{"formula": "hydroxylated m-HfO2(-111) slab with 2.3 singly coordinated and 2.3 bridge-bonded OH groups per nm² of surface", "case": "C atom (in C12H30N4W; bonded to N and 3 C; C-N 1.51 Å, C-C 1.53 to 1.54 Å) of reacted W(NtBu)2(NMe2)2 (turned into C12H31N4OW (with OH from the slab, on Hf and O)), coverage 0.57 per nm²", "xc": "r2SCAN on r2SCAN+rVV10 geometries", "remark": "other products may be lower", "Bader charge of C (ground state) [e]": 0.38, "Bader charge of C (with the core hole, counting its charge) [e]": -0.68, "adsorbate's gain of Bader electrons with the core hole (which overstates the charge transfer)": 0.18}